Simulation summary

a polycrystalline fcc Cu interconnect line with a 1 nm nonconducting liner, trench twice as deep as wide, 295 K, diffuse walls, grain length three times the conductor's width
functional: PBEsol + a Boltzmann-Landauer line model
remark: not checked against measurements; some of the line model's inputs missed their lab checks; the grain boundaries' resistance may not be converged; the grain boundaries' resistance may depend on the cell
resistance per length, 12 nm wide trench: 293 Ω/μm